Computed values

(010) Sn$_{4}$GeS$_{3}$Te$_{2}$ surface in R3m, 4.2 Å thin film; r²SCAN (remark: doubtful: it includes the strain energy of another functional's geometry); surface energy 0.07 J/m²
(010) GeSi$_{2}$N$_{4}$ surface in P2$_{1}$/m, 6.0 Å thin film; PET-MAD-S 1.6 (machine-learned potential); surface energy 2.64 J/m²
TiCrSe2 in P-3m1, (11-20) surface, 7.1 Å film; PBEsol; surface energy 0.74 J/m²
BaNa2S2 in P-3m1, (11-20) surface, 9.1 Å film; PBEsol; surface energy 0.54 J/m²
AlInGa4P4As2 in Cm, monoclinic, (010) surface, 11.9 Å film; PBEsol; surface energy 0.83 J/m²
(001) rutile RuO$_{2}$ surface, 9.3 Å thin film; PBE (remark: doubtful: it includes the strain energy of another functional's geometry); surface energy 1.77 J/m²
(001) rocksalt PbSe surface in Fm-3m, 12.4 Å thin film; optB88-vdW; surface energy 0.33 J/m²
(110) CrS$_{2}$ surface in I-42d, 7.2 Å thin film; PBE (remark: doubtful: it includes the strain energy of another functional's geometry); surface energy -0.15 J/m²
(001) Cu$_{2}$MnSn surface in Cmcm, 8.6 Å thin film; PBEsol; surface energy 1.18 J/m²
In5As3Sb2 in I-4m2, (100) surface, 6.7 Å film; PBE+D4 (remark: doubtful: it includes the strain energy of another functional's geometry); surface energy 0.61 J/m²
(010) Ga$_{2}$AlN$_{3}$ surface in Immm, 8.3 Å thin film; PBEsol; surface energy 1.19 J/m²
(110) rocksalt NaI surface, 4.5 Å thin film; vdW-DF-cx; surface energy 0.26 J/m²
InAl2As2Sb in Imm2, (100) surface, 6.3 Å film; PET-OMAD-S (machine-learned potential); surface energy 0.62 J/m²
(010) Hf$_{5}$NbC$_{6}$ surface in C2/m, 9.8 Å thin film; PBE; surface energy 3.47 J/m²
(100) BaSeS$_{3}$ surface in P2$_{1}$/m, 16.3 Å thin film; PBEsol+D3(BJ) (remark: doubtful: it includes the strain energy of another functional's geometry); surface energy 0.54 J/m²
(001) Ni$_{2}$Cu$_{3}$ surface in C2/m, 4.0 Å thin film; PET-OMat-S (machine-learned potential); surface energy 2.39 J/m²
(110) BaSrO$_{2}$ surface in P4/mmm, 5.4 Å thin film; SevenNet-l3i5 (machine-learned potential); surface energy 0.29 J/m²
(0001) A7 Sb surface, 11.1 Å thin film; PBEsol; surface energy 0.29 J/m²
(110) HfZrO$_{4}$ surface in I4$_{1}$/a, 3.6 Å thin film; PBEsol; surface energy 0.99 J/m²
(001) RuIr surface in Pmmn, 9.5 Å thin film; rev-vdW-DF2 (remark: doubtful: it includes the strain energy of another functional's geometry); surface energy 4.08 J/m²
Ni2In3 in P-3m1, (10-10) surface, 11.5 Å film; PW91 (remark: doubtful: it includes the strain energy of another functional's geometry); surface energy 1.13 J/m²
Si5C3Ge2 in C2, (100) surface, 3.8 Å film; RPBE (remark: doubtful: it includes the strain energy of another functional's geometry); surface energy 1.34 J/m²
(010) ThWB$_{4}$ surface in Cmmm, 9.6 Å thin film; PBEsol; surface energy 2.56 J/m²
(110) GeSiO$_{4}$ surface in C222$_{1}$, 15.2 Å thin film; vdW-DF-cx (remark: doubtful: it includes the strain energy of another functional's geometry); surface energy 1.01 J/m²